silicon ditelluride (P21/c, no. 14) by r²SCAN+rVV10 and r²SCAN -> mean longitudinal polar phonon 32 meV
Hf2N2S (P-3m1, no. 164), p-type conduction by r²SCAN+SOC -> Seebeck coefficient at 900 K (doping 1e+18 per cm³) 556 μV/K, Seebeck coefficient at 900 K (doping 1e+19 per cm³) 362 μV/K, Seebeck coefficient at 900 K (doping 1e+20 per cm³) 183 μV/K, Seebeck coefficient at 900 K (doping 1e+21 per cm³) 76 μV/K
Li2BaSiO4 (P63cm), at 300 K by r2SCAN -> lattice thermal conductivity within one 100 nm grain (a) 1.2 W/(m K), lattice thermal conductivity within one 100 nm grain (b) 1.2 W/(m K), lattice thermal conductivity within one 100 nm grain (c) 0.94 W/(m K)
SrMgP3O2N5 (P21/c, no. 14) by r2SCAN -> rms displacement along one axis at 0 K (Sr) 0.043 Å, rms displacement along one axis at 0 K (Mg) 0.051 Å, rms displacement along one axis at 0 K (P) 0.038 Å, rms displacement along one axis at 0 K (O) 0.055 Å, rms displacement along one axis at 0 K (N) 0.053 Å
Ruddlesden–Popper Sr4Ru3O10 (Cmce, no. 64) by r2SCAN (remark: may be too low, without LO-TO splitting) -> highest phonon frequency 681 cm-1
TaPtAl (F-43m, no. 216) by r2SCAN -> isochoric specific heat at 298 K 0.170 J/(g K)
PbC4NH5S2 (P-1, no. 2) by r²SCAN+rVV10 -> computed band gap 2.32 eV
SrAg2SiSe4 (I222, no. 23) by HSE06+SOC -> undoped Seebeck coefficient (a, 600 K) -228 μV/K, undoped Seebeck coefficient (a, 900 K) -156 μV/K, undoped Seebeck coefficient (b, 600 K) -55 μV/K, undoped Seebeck coefficient (b, 900 K) -12 μV/K, undoped Seebeck coefficient (c, 600 K) -238 μV/K, undoped Seebeck coefficient (c, 900 K) -162 μV/K
Zr2Ni2InSb (I-42d, no. 122) by r²SCAN+SOC (remark: The undoped crystal's own electrons and holes change the coefficient by 10 μV/K or more up to 10¹⁹ per cm³ at 600 K and up to 10²⁰ at 900 K, and the second set's often at heavier doping and lower temperature too. Those values, of which some even have their sign reversed, hang on the gap, and on giving electrons and holes the same relaxation time. HSE06 gives these bands a gap of 0.58 eV) -> undoped carriers of each sign (300 K) 1.2e+15 per cm³, undoped carriers of each sign (600 K) 1.2e+18 per cm³, undoped carriers of each sign (900 K) 1.5e+19 per cm³
CaAgBi (P63mc, no. 186) by HSE06+SOC -> undoped carriers of each sign (300 K) 5.3e+19 per cm³, undoped carriers of each sign (600 K) 6.8e+19 per cm³, undoped carriers of each sign (900 K) 9.2e+19 per cm³
TiV7O12 (P1, no. 1) by HSE06 -> electronic permittivity 8.64, refractive index 2.94, birefringence 0.821, reflectance below the gap 0.242, electronic polarisability 35.0 Å³ per formula unit
minium (trilead tetraoxide), p-type conduction by HSE06+SOC -> highest power factor over relaxation time (300 K) 14 ×10¹⁰ W/(m K² s), highest power factor over relaxation time (600 K) 26 ×10¹⁰ W/(m K² s), highest power factor over relaxation time (900 K) 31 ×10¹⁰ W/(m K² s)